Computed values

Zr4MnFe3 in P4/mmm by r2SCAN -> reflectance at 450 nm 48 %, reflectance at 550 nm 49 %, reflectance at 633 nm 48 %, reflectance at 650 nm 49 %
tetragonal La3Ru2Pd in P4/mmm by r2SCAN -> reflectance at 450 nm 53 %, reflectance at 550 nm 53 %, reflectance at 633 nm 54 %, reflectance at 650 nm 54 %